alpha-cristobalite SiO2 | r²SCAN (remark: doubtful: it includes the strain energy of another functional's geometry) | energy relative to the C2221 structure: -0.63 meV/atom